{"formula": "Cs2TlVSe4", "sg": "I-42m", "case": "(100) surface, 4.2 Å film", "xc": "vdW-DF2", "conduction band minimum below the vacuum level [eV]": 3.5}
{"formula": "tetragonal YNbO₄", "sg": "I4₁/a", "case": "(001) facet, 10.9 Å thick film", "xc": "GGA-PBEsol", "conduction band minimum below the vacuum level [eV]": 3.6}
{"formula": "MgMn₂F₆", "sg": "R-3", "case": "(10-11) facet, 9.2 Å thick film", "xc": "LDA+U", "conduction band minimum below the vacuum level [eV]": 3.5}
{"formula": "RaPbTeO₆", "sg": "P312", "case": "(11-20) facet, 11.0 Å thick film", "xc": "GAM", "conduction band minimum below the vacuum level [eV]": 5.1}
{"formula": "RbGaPH", "sg": "P3m1", "case": "(11-20) facet, 5.9 Å thick film", "xc": "LDA", "conduction band minimum below the vacuum level [eV]": 2.2}
{"formula": "ordered LaAs₀.₅Sb₀.₅", "sg": "P4/mmm", "case": "(110) facet, 9.4 Å thick film", "xc": "HISS+SOC", "remark": "doubtful: this k-mesh is coarse for a metal", "conduction band minimum below the vacuum level [eV]": 3.9}
{"formula": "SbP", "sg": "R3m", "case": "free-standing 2D crystal, 1-layer slab", "xc": "TPSS", "remark": "doubtful", "conduction band minimum below the vacuum level [eV]": 3.5}
{"formula": "Sr₂NF", "sg": "Fd-3m", "case": "(001) facet, 7.9 Å thick film", "xc": "vdW-DF2", "conduction band minimum below the vacuum level [eV]": 2.5}